crystal & symmetry & system & method & surface energy [J/m²] & measured \\
\hline
silver & Im$\bar{3}$m, #229 & (100)-oriented surface & DFT-r2SCAN & 1.06 & Ag (Fm-3m): mean surface energy 1.14 J/m² (crystal-vapor) \\
Mo$_2$NbW$_3$ & Imma, #74 & (001)-oriented surface & DFT-r2SCAN & 3.15 & - \\
Mo3GaSi5 & Pnma & (010) surface & DFT-r2SCAN & 2.21 & - \\
F$_{27}$H$_{24}$Mg$_8$N$_6$RuTl$_3$ & P1, #1 & (010)-oriented surface & DFT-r2SCAN & 0.73 & - \\
Co$_3$Fe$_2$ & I4/mmm, #139 & (110)-oriented surface & DFT-r2SCAN & 2.68 & - \\
Cd$_{12}$OTe$_{15}$Zn$_4$ & R3m, #160 & (11$\bar{2}$0)-oriented surface & DFT-r2SCAN & 0.46 & - \\
Cu$_3$MnRb$_6$S$_8$Se$_4$Ta$_2$ & Fddd, #70 & (012)-oriented surface & DFT-r2SCAN & 0.20 & - \\
AlCs$_2$GaSe$_4$ & C2/c, #15 & (11$\bar{1}$)-oriented surface & DFT-r2SCAN & 0.32 & - \\